Simulation summary

Formula & Space group & Case & Method & Remark & Result \\
\hline
Hf3Zr2C4N & Cm & -3% biaxial strain in the (100) plane, other dimensions held & PBE & - & density of states N(E) averaged over approximately E$_F$ ± 0.2 eV 0.155 states/eV per atom \\
O$_5$TaV & Pmn2$_1$, no. 31 & - & PBEsol & - & theoretical density 5.735 g/cm³; mean nearest-neighbour (NN) spacing 1.793 angstrom; cell length a 3.736 angstrom; b-axis lattice constant 3.896 angstrom; unit cell dimension c 12.41 angstrom; ⟨d⟩ from the V site to its 6 NNs 1.931 angstrom \\
Ge$_2$Si$_5$Sn$_5$ & P3m1, no. 156 & - & PET-OMat-S (machine-learned potential) & - & average volume per atom 26.9 Å³ per atom \\
AlFeLu$_2$O$_6$ & I4/m, no. 87 & - & PBEsol & not the ground state & density of states N(E) averaged over approximately E$_F$ ± 0.2 eV 0.553 states/eV per atom; spin polarisation in the vicinity of the Fermi level -66.08 %; largest local magnetic moment (spin contribution) 2.614 Bohr magnetons \\